Computed values

Crystal	Case	Theory	Remark	Zinc-67 quadrupolar coupling C_Q [MHz]	Asymmetry parameter η of the electric field gradient tensor
amorphous InGaZnO4 (cooled at 270 K/ps)	Zn atom (bonded to 4 O; 2.76 Å from the defect) at interstitial H (charge -1; as a hydroxyl; nearest metals Zn at 2.5 Å, In at 2.5 Å, In at 2.7 Å, Zn at 2.7 Å and Zn at 2.8 Å)	r²SCAN	such values missed their lab check; a learned potential made the glass; the structure isn't a minimum in HSE06; it may ionize in a larger cell; metals trap two of the electrons, and in HSE06 such forms are almost never as stable as charge +1; includes a lasting rearrangement of the glass	23.7	0.69